First-principles data

## Cu2 Si2 Zn1 (C2/m), ε_biax = -1% in the (001) plane
PBEsol results
remark: doubtful
elastic strain energy: 0.264 meV per atom

## Pd7 Sn1 (Fm-3m)
MACE-MPA-0 (machine-learned potential) results
lowest optical phonon frequency at Γ (imaginary shown as negative): 65.58 1/cm

## C2 Ti3 (P-3m1)
OFR2 results
volume: 11.9 Å3/atom

## Co2 Ni1 Si5 Zr1 (P3m1)
OFR2 results
electronic density of states near the Fermi level (within about 0.2 eV): 0.399 states/eV per atom

## O4 Ru1 (C2/c), at 1.5 GPa
GW (G0W0@r2SCAN) results
theoretical VBM–CBM gap: 5.17 eV

## Hf2 Pd1 Si2 (P4/mbm)
BEEF-vdW results
volume: 16.7 Å3/atom

## Mn8 Sn1 (I4/mmm)
HSE06 results
volume: 11.3 Å3/atom

## Ba2 Cu2 Mn1 O2 Se2 (I4/mmm)
PBEsol results
remark: without LO-TO splitting
highest Γ-point phonon frequency: 412 1/cm

## As1 Bi1 Ga2 Ge2 Sr4 (Pm)
WC results
remark: doubtful: it includes the strain energy of another functional's geometry
formation energy per atom: -0.66 eV per atom

## Pt2 Si1 Sn1 (Fdd2)
PBEsol results
volume: 17.5 Å3/atom

## Te2Se (P63mc), started as Cmc21
r2SCAN+D3(BJ) results
density: 6.101 g/cc
mean NN distance: 2.901 Å
unit cell dimension a: 4.072 Å
unit-cell parameter c: 12.67 Å
minimum distance from Te to any other atom: 2.848 Å

## Cs2AgCuBr6 (I4/mmm), +3% biaxial strain in the (001) plane, other dimensions held
vdW-DF-cx results
theoretical VBM–CBM gap: 0.00 eV